First-principles data

SnSSe (P63mc), sheet, 4 layers by MS2 (remark: doubtful) → electron affinity 5.95 eV
GeSb<sub>2</sub>Se<sub>4</sub>, two-dimensional crystal by r²SCAN+rVV10 (remark: doubtful) → electron affinity 4.70 eV
SnGe<sub>4</sub>Se<sub>2</sub>Te<sub>3</sub> (010) (Cm, monoclinic), 8.2 Å film by PBEsol → electron affinity 4.13 eV
In<sub>4</sub>NAs<sub>3</sub> (11-20) (R3m, rhombohedral), 4.1 Å film by PBEsol → electron affinity 3.49 eV
GaIn<sub>3</sub>Te<sub>4</sub> (Pm, monoclinic), two-dimensional crystal, 3 layers by HSE06@PBE (remark: doubtful) → electron affinity 3.99 eV
ScYN<sub>2</sub>, slab model of the (110) surface, about 10 Å thick ({100} on the underlying cubic axes), with Ga for the outermost Y by revTPSS → electron affinity 4.42 eV
O3-sodium cobalt oxide (11-20), 10.1 Å film by PBE → electron affinity 3.32 eV
Mo<sub>3</sub>Se<sub>2</sub>STe<sub>3</sub>, two-dimensional crystal by rSCAN (remark: doubtful) → electron affinity 3.63 eV
Zr<sub>4</sub>CAs<sub>4</sub> (100) (I4/mmm, tetragonal), 9.3 Å film by PBEsol → electron affinity 4.22 eV
thallous iodide, slab model of the (110) surface, about 15 Å thick, with In for the outermost Tl by WC → electron affinity 4.15 eV
Hg<sub>5</sub>Se<sub>2</sub>Te<sub>3</sub> (100) (C2, monoclinic), 20.5 Å film by PBE → electron affinity 5.18 eV
Al<sub>2</sub>SrSi<sub>2</sub> (11-20) (P-3m1, trigonal), 8.4 Å film by PBE+D4 → electron affinity 3.21 eV